Computed values

1. wurtzite AlN with Hf on 2.08% of the cation sites and C on 2.08% of the anion sites, stress-free, one quasi-random Al47HfCN47 cell, single domain: r²SCAN (remark: not checked against measurements) elastic constant C$_{11}$ 399 GPa, elastic constant C$_{12}$ 141 GPa, elastic constant C$_{13}$ 106 GPa, elastic constant C$_{33}$ 368 GPa, elastic constant C$_{44}$ 123 GPa
2. Zn-Si co-doped wurtzite AlN with 8.33% Zn and 8.33% Si on the cation sites, single-domain (0001) epitaxial film, 0% biaxial strain, alloy modeled by one Al$_{40}$Zn$_4$Si$_4$N$_{48}$ SQS: DFT-LDA (remark: not checked against measurements) elastic constant C$_{11}$ 387 GPa, elastic constant C$_{12}$ 143 GPa, elastic constant C$_{13}$ 113 GPa, elastic constant C$_{33}$ 369 GPa, elastic constant C$_{44}$ 110 GPa
3. polar orthorhombic (Pca21) Hf$_{0.5}$Zr$_{0.5}$O$_2$ with Sn on 6.25% of the cation sites, fully relaxed, one Hf$_{15}$Zr$_{15}$Sn$_2$O$_{64}$ special quasirandom structure (SQS), single-domain, x_1 along the long axis and x_3 along P, with P referenced to fluorite: HSE (remark: not checked against measurements) elastic constant C$_{11}$ 297 GPa, elastic constant C$_{22}$ 400 GPa, elastic constant C$_{33}$ 388 GPa, elastic constant C$_{23}$ 120 GPa, elastic constant C$_{13}$ 69 GPa, elastic constant C$_{12}$ 111 GPa
4. polar orthorhombic (Pca21) Hf$_{0.5}$Zr$_{0.5}$O$_2$ with Ti on 6.25% of the cation sites, (001) thin film under 0% epitaxial strain, equal biaxial, one Hf$_{15}$Zr$_{15}$Ti$_2$O$_{64}$ SQS supercell, single-domain, Cartesian 1 along the longest lattice vector of the polar cell, 3 along +P with fluorite as the zero of polarization: GGA-PBEsol (remark: not checked against measurements) elastic constant C$_{11}$ 339 GPa, elastic constant C$_{22}$ 376 GPa, elastic constant C$_{33}$ 367 GPa, elastic constant C$_{23}$ 119 GPa, elastic constant C$_{13}$ 95 GPa, elastic constant C$_{12}$ 128 GPa
5. Ca-Ge co-doped wurtzite AlN with 16.7% Ca and 16.7% Ge on the cation sites, zero stress, single Al$_{32}$Ca$_8$Ge$_8$N$_{48}$ SQS, monodomain state: r2SCAN+rVV10 (remark: not checked against measurements) elastic constant C$_{11}$ 303 GPa, elastic constant C$_{12}$ 126 GPa, elastic constant C$_{13}$ 101 GPa, elastic constant C$_{33}$ 294 GPa, elastic constant C$_{44}$ 87 GPa
6. indium-doped wurtzite GaN (16.7% of cation sites), single-domain (0001) epitaxial film, +3% biaxial strain, alloy modeled by one Ga$_{40}$In$_8$N$_{48}$ SQS: r²SCAN (remark: not checked against measurements) elastic constant C$_{11}$ 280 GPa, elastic constant C$_{12}$ 86 GPa, elastic constant C$_{13}$ 85 GPa, elastic constant C$_{33}$ 301 GPa, elastic constant C$_{44}$ 91 GPa
7. Mg-Sn co-doped wurtzite AlN with 4.17% Mg and 4.17% Sn on the cation sites, zero stress, single Al$_{44}$Mg$_2$Sn$_2$N$_{48}$ SQS, monodomain state: r²SCAN (remark: not checked against measurements) elastic constant C$_{11}$ 387 GPa, elastic constant C$_{12}$ 134 GPa, elastic constant C$_{13}$ 104 GPa, elastic constant C$_{33}$ 364 GPa, elastic constant C$_{44}$ 116 GPa
8. polar orthorhombic (Pca21) HfO$_2$ with Sn on 6.25% of the cation sites, (001) thin film under +2% epitaxial strain, equal biaxial, one Hf$_{30}$Sn$_2$O$_{64}$ SQS supercell, single-domain, Cartesian 1 along the longest lattice vector of the polar cell, 3 along +P with fluorite as the zero of polarization: GGA-PBEsol (remark: not checked against measurements) elastic constant C$_{11}$ 211 GPa, elastic constant C$_{22}$ 357 GPa, elastic constant C$_{33}$ 344 GPa, elastic constant C$_{23}$ 103 GPa, elastic constant C$_{13}$ 52 GPa, elastic constant C$_{12}$ 61 GPa
9. lanthanum-doped wurtzite AlN (8.33% of cation sites), zero stress, single Al$_{44}$La$_4$N$_{48}$ SQS, monodomain state: GGA-PBEsol (remark: not checked against measurements) elastic constant C$_{11}$ 313 GPa, elastic constant C$_{12}$ 132 GPa, elastic constant C$_{13}$ 108 GPa, elastic constant C$_{33}$ 310 GPa, elastic constant C$_{44}$ 89 GPa
10. polar orthorhombic (Pca21) ZrO2 with Cr on 6.25% of the cation sites and compensating vacancies on 1.56% of the O sites, stress-free, one quasi-random Zr30Cr2O63 cell, single domain, axis 1 the long one and 3 along the polarization as counted from fluorite: HSE (remark: not checked against measurements) elastic constant C$_{11}$ 314 GPa, elastic constant C$_{22}$ 388 GPa, elastic constant C$_{33}$ 372 GPa, elastic constant C$_{23}$ 126 GPa, elastic constant C$_{13}$ 89 GPa, elastic constant C$_{12}$ 126 GPa
11. w-AlN:Sc with Sc at 50% of cation sites, located in every other (0001) cation plane, Al$_{24}$Sc$_{24}$N$_{48}$ supercell, zero stress, monodomain: r2SCAN+rVV10 elastic constant C$_{11}$ 281 GPa, elastic constant C$_{12}$ 126 GPa, elastic constant C$_{13}$ 134 GPa, elastic constant C$_{33}$ 202 GPa, elastic constant C$_{44}$ 74 GPa
12. wurtzite AlN with Y on 8.33% of the cation sites, with the dopants filling whole columns along c, stress-free, Al44Y4N48 cell, single domain: r²SCAN (remark: not checked against measurements) elastic constant C$_{11}$ 360 GPa, elastic constant C$_{12}$ 140 GPa, elastic constant C$_{13}$ 107 GPa, elastic constant C$_{33}$ 355 GPa, elastic constant C$_{44}$ 109 GPa
13. gadolinium-doped wurtzite GaN (41.7% of cation sites), zero stress, single Ga$_{28}$Gd$_{20}$N$_{48}$ SQS, monodomain state: r2SCAN+rVV10 (remark: not checked against measurements) elastic constant C$_{11}$ 201 GPa, elastic constant C$_{12}$ 114 GPa, elastic constant C$_{13}$ 115 GPa, elastic constant C$_{33}$ 198 GPa, elastic constant C$_{44}$ 50 GPa
14. polar orthorhombic (Pca21) Hf0.5Zr0.5O2 with Ca on 3.12% of the cation sites and compensating vacancies on 1.56% of the O sites, (111) film at -3% biaxial strain, one quasi-random Zr16Hf15CaO63 cell, single domain, axis 1 the long one and 3 along the polarization as counted from fluorite: GGA-PBEsol (remark: not checked against measurements) elastic constant C$_{11}$ 414 GPa, elastic constant C$_{22}$ 392 GPa, elastic constant C$_{33}$ 373 GPa, elastic constant C$_{23}$ 135 GPa, elastic constant C$_{13}$ 148 GPa, elastic constant C$_{12}$ 181 GPa
15. Zn-V co-doped wurtzite AlN with 16.7% Zn and 8.33% V on the cation sites, zero stress, single Al$_{36}$Zn$_8$V$_4$N$_{48}$ SQS, monodomain state: HSE (remark: not checked against measurements) elastic constant C$_{11}$ 353 GPa, elastic constant C$_{12}$ 135 GPa, elastic constant C$_{13}$ 110 GPa, elastic constant C$_{33}$ 337 GPa, elastic constant C$_{44}$ 101 GPa
16. wurtzite ZnO with Mg on 33.3% of the cation sites, (0001) film at +1% biaxial strain, one quasi-random Zn32Mg16O48 cell, single domain: DFT-LDA (remark: not checked against measurements) elastic constant C$_{11}$ 210 GPa, elastic constant C$_{12}$ 124 GPa, elastic constant C$_{13}$ 112 GPa, elastic constant C$_{33}$ 182 GPa, elastic constant C$_{44}$ 45 GPa
17. wurtzite GaN with Ca on 8.33% of the cation sites and Si on 8.33% of the cation sites, (0001) film at -2% biaxial strain, one quasi-random Ga40Ca4Si4N48 cell, single domain: r²SCAN (remark: not checked against measurements) elastic constant C$_{11}$ 348 GPa, elastic constant C$_{12}$ 148 GPa, elastic constant C$_{13}$ 109 GPa, elastic constant C$_{33}$ 377 GPa, elastic constant C$_{44}$ 78 GPa
18. polar orthorhombic (Pca21) Hf0.5Zr0.5O2 with La on 6.25% of the cation sites and Ta on 6.25% of the cation sites, (001) film at 0% biaxial strain, one quasi-random Hf14Zr14La2Ta2O64 cell, single domain, axis 1 the long one and 3 along the polarization as counted from fluorite: r²SCAN (remark: not checked against measurements) elastic constant C$_{11}$ 324 GPa, elastic constant C$_{22}$ 385 GPa, elastic constant C$_{33}$ 374 GPa, elastic constant C$_{23}$ 130 GPa, elastic constant C$_{13}$ 99 GPa, elastic constant C$_{12}$ 129 GPa
19. Na-Y co-doped wurtzite ZnO with 8.33% Na and 8.33% Y on the cation sites, zero stress, single Zn$_{40}$Na$_4$Y$_4$O$_{48}$ SQS, monodomain state: GGA-PBEsol (remark: not checked against measurements) elastic constant C$_{11}$ 171 GPa, elastic constant C$_{12}$ 108 GPa, elastic constant C$_{13}$ 96 GPa, elastic constant C$_{33}$ 155 GPa, elastic constant C$_{44}$ 32 GPa
20. wurtzite polymorph of Al$_{0.67}$Sc$_{0.33}$N with As substituting for 2.08 of every 100 anions, zero stress, single Al$_{32}$Sc$_{16}$N$_{47}$As SQS, monodomain state: DFT-LDA (remark: not checked against measurements) elastic constant C$_{11}$ 302 GPa, elastic constant C$_{12}$ 156 GPa, elastic constant C$_{13}$ 134 GPa, elastic constant C$_{33}$ 199 GPa, elastic constant C$_{44}$ 97 GPa
21. polar orthorhombic (Pca21) HfO2, stress-free, single domain, axis 1 the long one and 3 along the polarization as counted from fluorite: GGA-PBEsol (remark: not checked against measurements) elastic constant C$_{11}$ 395 GPa, elastic constant C$_{22}$ 400 GPa, elastic constant C$_{33}$ 390 GPa, elastic constant C$_{23}$ 132 GPa, elastic constant C$_{13}$ 120 GPa, elastic constant C$_{12}$ 155 GPa
22. HfO$_2$ (polar orthorhombic Pca2₁) doped with Gd on 6.25% of the cation sublattice and charge-balanced by vacancies on 1.56% of O sites, (111) thin film under +2% epitaxial strain, equal biaxial, one Hf$_{30}$Gd$_2$O$_{63}$ SQS supercell, single-domain, Cartesian 1 along the longest lattice vector of the polar cell, 3 along +P with fluorite as the zero of polarization: GGA-PBEsol (remark: not checked against measurements) elastic constant C$_{11}$ 285 GPa, elastic constant C$_{22}$ 356 GPa, elastic constant C$_{33}$ 356 GPa, elastic constant C$_{23}$ 108 GPa, elastic constant C$_{13}$ 78 GPa, elastic constant C$_{12}$ 103 GPa
23. calcium-doped wurtzite ZnO (25% of cation sites), single-domain (0001) epitaxial film, -1% biaxial strain, alloy modeled by one Zn$_{36}$Ca$_{12}$O$_{48}$ SQS: GGA-PBEsol (remark: not checked against measurements) elastic constant C$_{11}$ 167 GPa, elastic constant C$_{12}$ 110 GPa, elastic constant C$_{13}$ 100 GPa, elastic constant C$_{33}$ 150 GPa, elastic constant C$_{44}$ 30 GPa
24. HfO$_2$ (polar orthorhombic Pca2₁) doped with Sc on 6.25% of the cation sublattice and charge-balanced by vacancies on 1.56% of O sites, (001) thin film under -2% epitaxial strain, equal biaxial, one Hf$_{30}$Sc$_2$O$_{63}$ SQS supercell, single-domain, Cartesian 1 along the longest lattice vector of the polar cell, 3 along +P with fluorite as the zero of polarization: r2SCAN+rVV10 (remark: not checked against measurements) elastic constant C$_{11}$ 462 GPa, elastic constant C$_{22}$ 417 GPa, elastic constant C$_{33}$ 439 GPa, elastic constant C$_{23}$ 155 GPa, elastic constant C$_{13}$ 145 GPa, elastic constant C$_{12}$ 205 GPa
25. gadolinium-doped wurtzite Al$_{0.75}$Sc$_{0.25}$N (8.33% of cation sites), zero stress, single Al$_{32}$Sc$_{12}$Gd$_4$N$_{48}$ SQS, monodomain state: r²SCAN (remark: not checked against measurements) elastic constant C$_{11}$ 288 GPa, elastic constant C$_{12}$ 143 GPa, elastic constant C$_{13}$ 124 GPa, elastic constant C$_{33}$ 229 GPa, elastic constant C$_{44}$ 93 GPa
26. wurtzite ZnO with Ca on 8.33% of the cation sites, (0001) film at +3% biaxial strain, one quasi-random Zn44Ca4O48 cell, single domain: r2SCAN+rVV10 (remark: not checked against measurements) elastic constant C$_{11}$ 191 GPa, elastic constant C$_{12}$ 117 GPa, elastic constant C$_{13}$ 102 GPa, elastic constant C$_{33}$ 139 GPa, elastic constant C$_{44}$ 44 GPa
27. wurtzite AlN with Mg on 16.7% of the cation sites and Ta on 8.33% of the cation sites, stress-free, one quasi-random Al36Mg8Ta4N48 cell, single domain: r2SCAN+rVV10 (remark: not checked against measurements) elastic constant C$_{11}$ 340 GPa, elastic constant C$_{12}$ 134 GPa, elastic constant C$_{13}$ 113 GPa, elastic constant C$_{33}$ 285 GPa, elastic constant C$_{44}$ 104 GPa
28. wurtzite AlN with Zr on 6.25% of the cation sites and compensating vacancies on 2.08% of the cation sites, stress-free, one quasi-random Al44Zr3N48 cell, single domain: DFT-LDA (remark: not checked against measurements) elastic constant C$_{11}$ 358 GPa, elastic constant C$_{12}$ 147 GPa, elastic constant C$_{13}$ 117 GPa, elastic constant C$_{33}$ 305 GPa, elastic constant C$_{44}$ 108 GPa
29. HfO$_2$ (polar orthorhombic Pca2₁) doped with Ba on 3.12% of the cation sublattice and charge-balanced by vacancies on 1.56% of O sites, (001) thin film under +3% epitaxial strain, equal biaxial, one Hf$_{31}$BaO$_{63}$ SQS supercell, single-domain, Cartesian 1 along the longest lattice vector of the polar cell, 3 along +P with fluorite as the zero of polarization: r2SCAN+rVV10 (remark: not checked against measurements) elastic constant C$_{11}$ 31 GPa, elastic constant C$_{22}$ 305 GPa, elastic constant C$_{33}$ 302 GPa, elastic constant C$_{23}$ 70 GPa, elastic constant C$_{13}$ -18 GPa, elastic constant C$_{12}$ -29 GPa
30. Be-Ti co-doped wurtzite AlN with 25% Be and 25% Ti on the cation sites, zero stress, single Al$_{24}$Be$_{12}$Ti$_{12}$N$_{48}$ SQS, monodomain state: DFT-LDA (remark: not checked against measurements; linear only in small strains) elastic constant C$_{11}$ 325 GPa, elastic constant C$_{12}$ 156 GPa, elastic constant C$_{13}$ 138 GPa, elastic constant C$_{33}$ 195 GPa, elastic constant C$_{44}$ 113 GPa
31. lutetium-doped wurtzite GaN (33.3% of cation sites), single-domain (0001) epitaxial film, +1% biaxial strain, alloy modeled by one Ga$_{32}$Lu$_{16}$N$_{48}$ SQS: DFT-LDA (remark: not checked against measurements) elastic constant C$_{11}$ 257 GPa, elastic constant C$_{12}$ 132 GPa, elastic constant C$_{13}$ 122 GPa, elastic constant C$_{33}$ 209 GPa, elastic constant C$_{44}$ 75 GPa
32. polar orthorhombic (Pca21) ZrO2 with Sn on 6.25% of the cation sites and uncompensated vacancies on 3.12% of the O sites, stress-free, one quasi-random Zr30Sn2O62 cell, single domain, axis 1 the long one and 3 along the polarization as counted from fluorite: r2SCAN+rVV10 (remark: not checked against measurements) elastic constant C$_{11}$ 332 GPa, elastic constant C$_{22}$ 339 GPa, elastic constant C$_{33}$ 344 GPa, elastic constant C$_{23}$ 114 GPa, elastic constant C$_{13}$ 94 GPa, elastic constant C$_{12}$ 118 GPa